Computed values

When the (100) surface of orthorhombic SnAg3 [Pmmn] (d_slab = 4.7 Å) is calculated with PET-OMat-S (machine-learned potential), the E_surf is 0.5 J/m2.
We ran PBEsol on the (110) surface of chalcopyrite InCuSe2 [I-42d] (d_slab = 8.2 Å) and found that its E_surf is 0.4 J/m2.
We ran r²SCAN+SOC on the (110) surface of orthorhombic ordered Hf0.5Ti0.5Si [Pmc21] (d_slab = 9.0 Å) (remark: doubtful: it includes the strain energy of another functional's geometry) and found that its E_surf is 2.2 J/m2.
We ran AM05 on the (001) surface of diamond cubic Si [Fd-3m] (20.5 Å thick hydrogen-passivated film) and found that its ionization potential is 4.7 eV.
When an ultrathin sheet of portlandite (CaH2O2) (2 ML) is calculated with optB86b-vdW, the calculated direct band gap is 3.407 eV.
When a neutral Si-on-Ru antisite in LaRu2Si2 [I4/mmm] (25-atom cell, from the pure elements) is calculated with PET-OMAD-S (machine-learned potential), the E_f is 1.1 eV.
When a neutral gallium self-interstitial in rhombohedral AlGa2InO6 [R3] (40-site supercell, all Δμ = 0 relative to the elemental phases) is calculated with PET-OMat-S+D3(BJ) (machine-learned potential), the E_f is 5.9 eV.
We ran LDA on Zr6FeTeS [P-6] and found that its volume per atom is 19 Å3/atom.
We ran PBE on the (100) surface of Ni3Pd [Pmmn] (6.3 Å film) and found that its work function Φ is 5.1 eV.
When monoclinic Pb2HfSi3N8 [Pm] is calculated with revPBE (remark: doubtful: it includes the strain energy of another functional's geometry), the ΔE_f is -0.1 eV per atom.
We ran PBE on substitutional selenium on the arsenic site (site 1 of 2) in monoclinic Al7P2As2Sb3 [Cm] (substitution level 1/6) (remark: doubtful: it includes the strain energy of another functional's geometry) and found that its energy of substitution is 0.3 eV.
We ran r²SCAN on substitutional germanium on the gallium site in trigonal GaIn2Te2Se [P3m1] (substitution level 1/4) and found that its length of lattice vector a is 4.256 Å, its unit-cell parameter c is 10.42 Å, its mean dopant–neighbour distance over the 6 closest atoms is 2.964 Å and its volume change per atom is 0.031 %.